[r²SCAN+rVV10] Au2Se2BrCl (#1) (remark: doubtful: it includes the strain energy of another functional's geometry): ΔE_mix vs. P-1 AuSeCl and P-1 AuSeBr = 0.386 meV atom⁻¹